Computed values

| Compound | Space group | Method | Longitudinal speed of sound in a polycrystal [km/s] | Transverse speed of sound in a polycrystal [km/s] | Elastic Debye temperature [K] |
|---|---|---|---|---|---|
| orthorhombic Hf3TiZr4N2 | No. 69 | DFT (PBEsol) | 5.262 | 2.931 | 374.4 |
| cubic ZrTaRu2 | No. 225 | MACE-MPA-0 (machine-learned potential) | 4.511 | 1.788 | 235.3 |